First-principles data

rev-vdW-DF2//r2SCAN+rVV10 predicts that the reaction O-SiH2(NEt2)* + NH2 → O-SiH2(NEtCHMe)* + NH3 (hydrogen abstraction by a radical; following O-H* + SiH2(NEt2)2 → O-SiH2(NEt2)* + HNEt2; the grafted Si is bonded to one O of the surface) on α-cristobalite SiO2(101) surface with 4.9 single silanol groups/nm² (1.63 nm² cell) (remark: not checked against measurements) has a ΔE_ads of the pre-reaction complex (negative when bound) of -0.38 eV.
rev-vdW-DF2//r2SCAN+rVV10 gives the reaction Ta-N-H* + BCl3 → Ta-N-BCl2* + HCl (next cycle's ligand exchange; following N-H* + TaCl5 → N-TaCl4* + HCl and then N-TaCl4* + NH3 → N-TaCl3(NH2)* + HCl and then N-TaCl3(NH2)* + NH3 → N-TaCl2(NH2)2* + HCl and then N-TaCl2(NH2)2* + NH3 → N-TaCl(NH2)3* + HCl and then N-TaCl(NH2)3* + NH3 → N-Ta(NH2)4* + HCl; the grafted Ta is bonded to one NH of the surface) on NH2/NH-terminated β-Si3N4(0001) (6.0 and 6.0 nm⁻², respectively) (1.50 nm² cell) (remark: not checked against measurements) a ΔE_ads of the pre-reaction complex (negative when bound) of -2.00 eV, a ΔE from infinitely separated reactants to infinitely separated products of -0.56 eV, a ΔE_rxn (separated reactants → separated products, best site found) of -0.76 eV, a reaction energy ΔE_r before product desorption, referenced to the separated reactants of -1.76 eV and a gaseous product desorption energy of 1.19 eV.
HSE06-D3(BJ)//r2SCAN+rVV10 gives the reaction AlMe3 → AlMe2* + Me* (dissociative adsorption) on adsorbate-free Ge(100) reconstructed p(2×2) with buckled dimers (1.28 nm² cell) (remark: not checked against measurements; a more strongly bound state lies off this path) an adsorption energy of the reactant before it reacts (negative values mean binding) of -0.68 eV.
RPBE//r2SCAN+rVV10 gives the etch step (*Si)(*SiH)2Si(OCH3) + H2O(g) → (*Si)(*SiH)Si(OCH3)(OH) + *SiH2 (H2O breaking the Si-Si chain bond) on H-terminated Si(110) (one H per surface Si atom) (1.25 nm² cell) (remark: not checked against measurements) a ΔE_ads prior to reaction (< 0 when bound) of 0.08 eV, a ΔE (separated reactants → product) of 1.07 eV and an energy change on forming the product from the separated reactants at the most favourable site identified of 1.00 eV.